Simulation summary

Crystal, Symmetry, Case, Functional, Remark, Result
orthorhombic PdCr2O6, Pnnm, T = 300 K, r2SCAN+U, -, lattice thermal conductivity (κ_l) along [100] 19 W m⁻¹ K⁻¹; lattice thermal conductivity κ_l in the b direction 37 W m⁻¹ K⁻¹; c-axis lattice thermal conductivity 33 W m⁻¹ K⁻¹
trigonal SrMg5Sb4, P-3m1, T = 300 K, r2SCAN+rVV10, -, κ_ph 1.5 W m⁻¹ K⁻¹; isotope-pure lattice thermal conductivity (LTC) 1.5 W m⁻¹ K⁻¹; κ_L at 100 nm grain size 1.2 W m⁻¹ K⁻¹; lattice contribution to the thermal diffusivity 1.1 mm²/s; C_V 1.41 MJ/(m³ K); specific-heat-weighted anharmonic phonon linewidth in percent of frequency 4.0
monoclinic nickel metaphosphate (NiP2O6), C2/c, T = 600 K, r2SCAN+U, -, lattice thermal conductivity (κ_l) along [100] 3.2 W m⁻¹ K⁻¹; lattice thermal conductivity κ_l in the b direction 3.0 W m⁻¹ K⁻¹; c-axis lattice thermal conductivity 6.3 W m⁻¹ K⁻¹
orthorhombic SrMnO(BO3), Pnma, T = 300 K, r2SCAN+U, -, κ_ph 3.3 W m⁻¹ K⁻¹; isotope-pure lattice thermal conductivity (LTC) 3.4 W m⁻¹ K⁻¹; κ_L at 100 nm grain size 2.5 W m⁻¹ K⁻¹; lattice contribution to the thermal diffusivity 1.3 mm²/s; C_V 2.41 MJ/(m³ K); specific-heat-weighted anharmonic phonon linewidth in percent of frequency 2.8
Sr3UZr2N6, C2/m, at 600 K, DFT-r2SCAN, "metallic, and in good metals electrons carry most of the heat; the lattice part leaves out scattering by electrons, so may be too high", lattice thermal conductivity (κ_l) along [100] 3.5 W m⁻¹ K⁻¹; lattice thermal conductivity κ_l in the b direction 3.4 W m⁻¹ K⁻¹; c-axis lattice thermal conductivity 3.5 W m⁻¹ K⁻¹
Mg4GeSi, P4/mmm, at 300 K, DFT-r2SCAN, -, κ_ph 7.8 W m⁻¹ K⁻¹; isotope-pure lattice thermal conductivity (LTC) 8.3 W m⁻¹ K⁻¹; κ_L at 100 nm grain size 5.4 W m⁻¹ K⁻¹; lattice contribution to the thermal diffusivity 4.4 mm²/s; C_V 1.77 MJ/(m³ K); specific-heat-weighted anharmonic phonon linewidth in percent of frequency 1.2
inverse perovskite Sr3SnO, -, T = 300 K, r2SCAN+rVV10, -, κ_ph 3.8 W m⁻¹ K⁻¹; isotope-pure lattice thermal conductivity (LTC) 3.8 W m⁻¹ K⁻¹; κ_L at 100 nm grain size 3.0 W m⁻¹ K⁻¹; lattice contribution to the thermal diffusivity 2.6 mm²/s; C_V 1.46 MJ/(m³ K); specific-heat-weighted anharmonic phonon linewidth in percent of frequency 2.4
Na2MnTe2, Ibam, at 300 K, r2SCAN+rVV10, -, lattice thermal conductivity (κ_l) along [100] 1.5 W m⁻¹ K⁻¹; lattice thermal conductivity κ_l in the b direction 0.86 W m⁻¹ K⁻¹; c-axis lattice thermal conductivity 1.6 W m⁻¹ K⁻¹
AuAlTe, C2/m, at 600 K, r2SCAN+rVV10, "metallic, and in good metals electrons carry most of the heat; the lattice part leaves out scattering by electrons, so may be too high", lattice thermal conductivity (κ_l) along [100] 2.6 W m⁻¹ K⁻¹; lattice thermal conductivity κ_l in the b direction 2.9 W m⁻¹ K⁻¹; c-axis lattice thermal conductivity 1.3 W m⁻¹ K⁻¹
monoclinic ZnIn2Te2Se2, C2, T = 600 K, r2SCAN+rVV10, -, κ_ph 1.9 W m⁻¹ K⁻¹; isotope-pure lattice thermal conductivity (LTC) 2.0 W m⁻¹ K⁻¹; κ_L at 100 nm grain size 1.4 W m⁻¹ K⁻¹; lattice contribution to the thermal diffusivity 1.4 mm²/s; C_V 1.36 MJ/(m³ K); specific-heat-weighted anharmonic phonon linewidth in percent of frequency 2.7
2H-molybdenum disulfide, -, T = 600 K, r2SCAN+rVV10, -, lattice thermal conductivity (κ_l) along [100] 49 W m⁻¹ K⁻¹; lattice thermal conductivity κ_l in the b direction 49 W m⁻¹ K⁻¹; c-axis lattice thermal conductivity 2.1 W m⁻¹ K⁻¹
orthorhombic yttrium cobaltite (YCoO3), Pnma, T = 300 K, r2SCAN+U, -, κ_ph 11 W m⁻¹ K⁻¹; isotope-pure lattice thermal conductivity (LTC) 11 W m⁻¹ K⁻¹; κ_L at 100 nm grain size 6.7 W m⁻¹ K⁻¹; lattice contribution to the thermal diffusivity 3.6 mm²/s; C_V 3.01 MJ/(m³ K); specific-heat-weighted anharmonic phonon linewidth in percent of frequency 1.2